aluminum vanadium carbide (AlVC₂) (R3̄m) / PET-OMat-S (machine-learned potential) / incompressibility 231 GPa
wurtzite beryllia (P6₃mc), under 6 GPa / PET-OMAD-S (machine-learned potential) / shear modulus (VRH average) 150.0 GPa / Hill-averaged Young's modulus 371.3 GPa / C11 450.6 GPa / C12 148.9 GPa / C13 99.87 GPa / C33 525.9 GPa [observed: BeO (P63mc) at ambient pressure: shear modulus 161.8 GPa (polycrystal, 298 K), Young's modulus 345 GPa (sintered ceramic); BeO (bromellite, P63mc) at ambient pressure: C11 470 GPa (298 K), C12 126.5 GPa (single crystal), C13 88.4 GPa (single crystal); BeO (wurtzite, P63mc) at ambient pressure: C33 491.6 GPa (single crystal, 298 K, adiabatic)]
indium gallium nitride (In₂GaN₃) (P3̄m1), (0001)-plane biaxial strain: +3% / r²SCAN / calculated minimum vertical band gap 0.771 eV
Ag-Cu-Al compound Ag₂CuAl (I4̄m2) / r²SCAN / ΔH_f -0.02 eV/atom